{"formula": "In3Ga2AsSb4(100)", "sg": "Imm2, #44", "case": "film 6.7 angstroms in thickness", "xc": "AM05", "electron affinity [eV]": 4.29}
{"formula": "lithium tantalate", "sg": "Cmcm, #63", "case": "Br_{O} center (next to 2 Li and 1 Ta), site fraction 1/18", "xc": "DFT (LDA)", "remark": "doubtful: it includes the strain energy of another functional's geometry", "substitution energy [eV]": 4.10}
{"formula": "Y4NbN5", "sg": "I4, #79", "xc": "MS-PBEl", "theoretical band gap [eV]": 0.00}
{"formula": "Ga7N3As4", "sg": "R3, #146", "xc": "DFT-r2SCAN", "mean electron effective mass [electron masses]": 0.07}
{"formula": "GaAl5Sb6", "sg": "Pmm2, #25", "case": "neutral Ga_{Sb} center (site 1 of 4), 48-atom supercell, referenced to the pure elements", "xc": "DFT-HSE06", "remark": "doubtful: it includes the strain energy of another functional's geometry", "formation energy [eV]": 2.68}
{"formula": "Hf4SbAs2P", "sg": "P-6m2, #187", "case": "Ga_{Sb} center, site fraction 1/4", "xc": "DFT-r2SCAN", "remark": "doubtful", "substitution energy [eV]": 0.82}
{"formula": "Ta2Nb3CN4", "sg": "P-6m2, #187", "case": "Zr_{Nb} center (site 2 of 2), site fraction 1/12", "xc": "DFT (LDA)", "density of states within about 0.4 eV of the Fermi level [states/eV per atom]": 0.369}
{"formula": "RhCo3(0001)", "sg": "P6_3/mmc, #194", "case": "film 6.1 angstroms in thickness", "xc": "HSE03", "theoretical band gap [eV]": 0.00}
{"formula": "Sr4BiBr5", "sg": "C2/m, #12", "xc": "DFT-HSE06", "lattice constant a [Å]": 19.72, "lattice constant b [Å]": 4.675, "lattice constant c [Å]": 9.092, "density [g/cm³]": 3.980, "mean distance to the nearest neighbour [Å]": 3.135, "β of the conventional cell [°]": 107.3}
{"formula": "FeCo2", "sg": "P2_1/m, #11", "xc": "DFT-PBEsol", "density of states within about 0.4 eV of the Fermi level [states/eV per atom]": 1.783, "spin polarisation near the Fermi level [%]": 29.64, "largest spin moment on one atom [μB]": 1.186}
{"formula": "La6RhCo2(11-20)", "sg": "P-31m, #162", "case": "film 10.4 angstroms in thickness", "xc": "DFT-HSE06", "density of states within about 0.2 eV of the Fermi level [states/eV per atom]": 0.739}
{"formula": "Y2Ni2Sn", "sg": "Immm, #71", "xc": "DFT-HSE06", "remark": "doubtful: it includes the strain energy of another functional's geometry", "formation energy [eV per atom]": -0.65}
{"formula": "La5Ag2Zn", "sg": "I4/mcm, #140", "case": "neutral La_{Ag} center, 32-atom supercell, referenced to the pure elements", "xc": "DFT-HSE06", "remark": "doubtful: it includes the strain energy of another functional's geometry", "formation energy [eV]": 0.78}
{"formula": "Ir4Sb3AsTe4", "sg": "P1", "xc": "DFT-PBEsol", "mean electron effective mass [electron masses]": 0.64}
{"formula": "CuMoO4-III", "sg": "P-1", "case": "Pd substituting for Cu, 1 in 4", "xc": "DFT-PBEsol", "remark": "not the ground state", "density of states within about 0.4 eV of the Fermi level [states/eV per atom]": 0.273, "spin polarisation near the Fermi level [%]": -14.68, "net spin moment of the cell [μB]": 2.949, "largest spin moment on one atom [μB]": 0.572}
{"formula": "Cd2Hg2Zn4Se7S", "sg": "Pm", "xc": "DFT-HSE06", "remark": "doubtful: it includes the strain energy of another functional's geometry", "energy of mixing from CdHgZn2S4 and CdHgZn2Se4 in the R3m structure [meV/atom]": -4.173}